* Ge(111) with one Br on each top Ge atom, etch step (*Ge)2GeBr2 + Cl(g) → (*Ge)GeBr2Cl + *Ge• (Cl• breaking the Ge-Ge back bond; once the site has reacted with 1 Br2), 1.25 nm² cell: r2SCAN+rVV10 (remark: not checked against measurements; an adsorbed atom starts beneath the surface; includes the strain of a crowded layer; its electronic state is in doubt; other bonds change too; without the halogen atom's spin-orbit coupling) reaction energy from the separated reactants to the product -4.76 eV
* reaction cyclo[CH2CH2CH2CHCH]* → cyclo[CH2CH2CHCHCH]* + H* on Al-terminated D023-ZrAl3(110): rev-vdW-DF2 (remark: not checked against measurements) reaction energy with each species adsorbed separately 0.15 eV
* COH* dissociation into OH* and C* on the Al-terminated Ni2Al3(10-11) surface: r2SCAN+rVV10//rev-vdW-DF2 (remark: not checked against measurements) reaction energy with each species adsorbed separately -2.54 eV
* Langmuir–Hinshelwood step cyclo[CCCH2CH2CCH(O)CH2CH2](a) + O(a) → cyclo[CCCH2CH2CH(O)CCH2CH](a) + OH(a) over Ir(100): RPBE//rev-vdW-DF2 (remark: not checked against measurements) reaction energy with each species adsorbed separately -0.20 eV
* Al(acac)(CH3)2* = Al(CH3)2* + acac* over Mo(111), acac: acetylacetonate: RPBE//rev-vdW-DF2 (remark: this method puts whole depositions too far uphill) reaction energy with each species adsorbed separately -0.09 eV
* reaction Mo((CH3)3CN)2* → Mo(CH3C(CH2)(CH3)N)((CH3)3CN)* + H* on Mo/Si-terminated tetragonal MoSi2(110): RPBE//rev-vdW-DF2 (remark: this method puts whole depositions too far uphill) reaction energy with each species adsorbed separately 0.47 eV
* SiH3Cl* → SiH3* + Cl* on Co/Si-terminated CoSi(100) with 0.6 iPr-dad per nm², 1.56 nm² cell, iPr-dad: 1,4-diisopropyl-1,4-diazabutadiene: rev-vdW-DF2 (remark: not checked against measurements; it may split as it lands) reaction energy with each species adsorbed separately -0.22 eV
* otherwise H-covered Si(001)-2×1, with its top layer of Ge, reaction Ga(C2H5)2* → GaH(C2H5)* + C2H4(g) (β-hydride elimination; the group's β H atom goes to the Ga atom that bore the alkyl) at the two atoms of one dimer (Ge-Ga(C2H5)2 and Ge-H), 2.36 nm² cell: HSE06-D3(BJ)//r2SCAN+rVV10 (remark: not checked against measurements) energy of reaction including desorption of the gaseous product 1.55 eV, reaction energy to the adsorbed products, before desorption 0.97 eV, volatile by-product desorption energy 0.58 eV
* fluorinated wurtzite ZnO(0001) with 5.6 F per nm² in bridging sites, etch step *ZnF2 + *O + HF(g) + HF(g) → *ZnF2-F + *O-H + HF(g), where F is shared with Zn and Zn (HF splitting its H-F bond over ZnF2 and O, with a second HF as the proton's relay), 1.08 nm² cell: RPBE//r2SCAN+rVV10 (remark: not checked against measurements; other bonds change too; the polar slab has an unscreened field; the product isn't quite the equation's) energy of reaction for infinitely separated reactants and products -0.19 eV, reaction energy ΔEr (free reactants to adsorbed products, desorption excluded) -0.60 eV, desorption energy E_des of the volatile product 0.40 eV
* α-cristobalite SiO2(101) with 2.4 OSiMe3 and 2.4 OH per nm², etch step (*O)Si(CH3)3 + HF(g) + NH3(g) → *OH + NH3(g) + SiF(CH3)3(g) (HF breaking the last Si-O back bond, with NH3 as the proton's relay), 1.63 nm² cell: r2SCAN+rVV10 (remark: not checked against measurements) reaction energy at infinite separation of both reactants and products -0.41 eV, energy of the adsorbed products relative to the separated reactants, before desorption -1.48 eV, combined desorption energy of the two gas-phase products 1.07 eV
* Al(CH3)2* → Al(CH3)* + CH3* on the Al/Cu-terminated η2-CuAl(001) surface, indexed with b < c < a: optB88-vdW//rev-vdW-DF2 (remark: this method puts whole depositions too far uphill) reaction energy with each species adsorbed separately -0.29 eV
* the reaction cyclo[C(CH3)(NCH3)N(CH3)SiH]* → cyclo[C(CH3)(NCH3)N(CH3)Si]* + H* on Co(0001): r2SCAN+rVV10//rev-vdW-DF2 (remark: not checked against measurements) reaction energy with each species adsorbed separately -0.36 eV
* surface step P(CH3)3* → P(CH3)2* + CH3* on aluminum/copper-terminated θ-CuAl2(101): r2SCAN+rVV10//rev-vdW-DF2 (remark: not checked against measurements) reaction energy with each species adsorbed separately -0.16 eV
* Rh(100) surface reaction between an adsorbed hfac ligand and NH3* that produces H(hfac)* and NH2*, Hhfac: hexafluoroacetylacetone (enol), hfac: hexafluoroacetylacetonate: r2SCAN+rVV10//rev-vdW-DF2 (remark: not checked against measurements) reaction energy with each species adsorbed separately -0.22 eV
* AlClF* → AlF* + Cl* on Al/Ru-terminated RuAl(110): r2SCAN+rVV10//rev-vdW-DF2 (remark: this method puts whole depositions too far uphill; the slab's lower magnetic state isn't used) reaction energy with each species adsorbed separately -0.18 eV
* amorphous phase of TiO2, reaction Ti-O + HBr → Ti-Br + H-O of one molecule with one Ti-O bond, at one 1.92 Å bond picked for a low transition state, with the attacked Ti bonded to 5 O, and the leaving O to 3 Ti at angles of 101° and 131° to the bond: r2SCAN+rVV10 (remark: this method missed its lab check on reaction energies; a learned potential made the glass; other bonds change too; the search is unsure in glasses with a metal; the molecule falls apart with no barrier; the attacked bond doesn't fully break) energy of reaction from the separated gas molecule and glass, negative when energetically favored 0.07 eV
* reaction cyclo[C(CCH2)CCHCHCH]* → cyclo[CCCHCHCH]* + CH2C* on Co/Si-terminated CoSi2(110): r2SCAN+rVV10//rev-vdW-DF2 (remark: not checked against measurements; the surface itself rearranges) reaction energy with each species adsorbed separately 0.48 eV
* amorphous phase of WO3, reaction W-O + HBr → W-Br + H-O of one molecule with one W-O bond, mean over 2 typical bonds: rev-vdW-DF2 on r2SCAN+rVV10 geometries (remark: the same calculation in r2SCAN+rVV10 missed its lab check on reaction energies; a learned potential made the glass; its cells are open ones, with large voids; the search is unsure in glasses with a metal; many such bonds gave no path; at some sites the attacked bond doesn't fully break) energy of reaction from the separated gas molecule and glass, negative when energetically favored -0.25 eV
* surface reaction CH3CH(CH3)NCHCH_ads → CH3CH(CH2)NCHCH_ads + H_ads on NiSi(010) terminated by both Ni and Si atoms (axis convention b < a < c): optB88-vdW//rev-vdW-DF2 (remark: not checked against measurements) reaction energy with each species adsorbed separately -0.45 eV
* the reaction TiCp2* + H* → Ti(Cp)* + CpH* on Si-terminated TiSi(210) (axes b < c < a): RPBE//rev-vdW-DF2 (remark: this method puts whole depositions too far uphill; the surface itself rearranges) reaction energy with each species adsorbed separately 0.27 eV
* alpha-AlF3 (01-12), 5-fold coordinated site, ligand transfer F* + SiCl2(CH3)2 → Cl* + SiFCl(CH3)2, which hands Cl to a top Al atom (originally bonded to 5 F), 1.92 nm² cell: RPBE//r2SCAN+rVV10 (remark: not checked against measurements; the ligand ends on another atom) ΔE_rxn from the most strongly bound state found to the separated products 0.46 eV
* TiF4* + H* → TiF3* + HF* step on the (0001) surface of Ti5Si3 with mixed Si/Ti termination: optB88-vdW//rev-vdW-DF2 (remark: this method puts whole depositions too far uphill; the program warned about an electronic state) reaction energy with each species adsorbed separately 2.27 eV
* organosilicate glass (SiCOH) with CH3/Si = 1/3 (Si30C10O55H30 model), reaction Si-O + HBr → Si-Br + H-O of one molecule with one Si-O bond, at one 1.62 Å bond picked as typical, with the attacked Si bonded to 4 O, and the leaving O to 2 Si at an angle of 137° to the bond: r2SCAN+rVV10 (remark: this method missed its lab check on reaction energies; the glass is a bond-switching model; the attacked bond doesn't fully break) energy of reaction from the separated gas molecule and glass, negative when energetically favored 1.22 eV
* reaction Sc(Me-amd)Cp2* → ScCp2* + Me-amd* on Sc/Si-terminated ScSi(010) (axes c < a < b), Me-amd: N,N'-dimethylacetamidinate: r2SCAN+rVV10//rev-vdW-DF2 (remark: this method puts whole depositions too far uphill; an adsorbate's ring lies on the surface, and has nearly left its metal) reaction energy with each species adsorbed separately -0.22 eV